Simulation summary

bixbyite In$_{2}$O$_{3}$ (No. 206), complex formed by a F interstitial defect and a H interstitial defect (F$_{\mathrm{i}}$–H$_{\mathrm{i}}$), charge +1, spin 1/2, about C1 symmetry, nucleus: In with 6 O at 2.08 to 2.27 Å, 2.27 Å from the atom with the most spin by r2SCAN on HSE06 geometries (remark: the defect's images may have set the spin's place) => e²Qq/h of ¹¹⁵In 232 MHz, net spin within the atom's Voronoi cell -0.007 electrons